GdO₆Ti₂Tl (Pmn2₁) by r²SCAN => E_f -2.96 eV/atom